DFT results

| formula | space group | method | result |
|---|---|---|---|
| HgNp(SO4)2 | P-3m1 | r2SCAN+rVV10 | distance between the nearest sulfur and oxygen atoms 1.42 angstrom; distance between the nearest neptunium and oxygen atoms 2.24 angstrom; distance between the nearest mercury and oxygen atoms 3.14 angstrom |
| ordered TmSI0.5Cl0.5 | Pmm2, no. 25 | r2SCAN+rVV10 | distance between the nearest thulium and chlorine atoms 2.62 angstrom; distance between the nearest thulium and sulfur atoms 2.66 angstrom; distance between the nearest thulium and iodine atoms 2.97 angstrom |
| V4GaAl | Cmmm | r2SCAN | smallest vanadium–vanadium separation d_min 2.52 angstrom; distance between the nearest vanadium and aluminum atoms 2.69 angstrom; distance between the nearest vanadium and gallium atoms 2.69 angstrom |
| SrCaBiI | R-3m, no. 166 | r2SCAN+rVV10 | distance between the nearest calcium and bismuth atoms 3.12 angstrom; distance between the nearest strontium and iodine atoms 3.33 angstrom |
| LaNiPdGa2 | P4/nmm | r2SCAN | distance between the nearest nickel and gallium atoms 2.41 angstrom; distance between the nearest palladium and gallium atoms 2.54 angstrom; distance between the nearest lanthanum and nickel atoms 3.20 angstrom |
| Ba6IrAg | P-31c, no. 163 | r2SCAN | distance between the nearest barium and iridium atoms 3.06 angstrom; distance between the nearest barium and silver atoms 3.40 angstrom |
| C24H28Ni2 | P-1 | r2SCAN+rVV10 | distance between the nearest carbon and hydrogen atoms 1.08 angstrom; smallest carbon–carbon separation d_min 1.42 angstrom; distance between the nearest nickel and carbon atoms 1.99 angstrom |
| Ba5SbP2 | I4/mcm, no. 140 | r2SCAN+rVV10 | distance between the nearest barium and phosphorus atoms 3.14 angstrom; distance between the nearest barium and antimony atoms 3.81 angstrom |
| RbAgBaBr4 | P21/m | r2SCAN+rVV10 | distance between the nearest silver and bromine atoms 2.59 angstrom; distance between the nearest barium and bromine atoms 3.24 angstrom; distance between the nearest rubidium and bromine atoms 3.35 angstrom |
| SrMgIrO6 | P312, no. 149 | r2SCAN | distance between the nearest iridium and oxygen atoms 1.87 angstrom; distance between the nearest magnesium and oxygen atoms 2.05 angstrom; distance between the nearest strontium and oxygen atoms 2.52 angstrom |
| MoNiB2 | Pnma, no. 62 | r2SCAN | smallest boron–boron separation d_min 1.77 angstrom; distance between the nearest nickel and boron atoms 2.02 angstrom; distance between the nearest molybdenum and boron atoms 2.32 angstrom |
| La2Pd6SiB | R-3m, no. 166 | r2SCAN | distance between the nearest palladium and boron atoms 2.10 angstrom; distance between the nearest palladium and silicon atoms 2.51 angstrom; distance between the nearest lanthanum and palladium atoms 3.01 angstrom |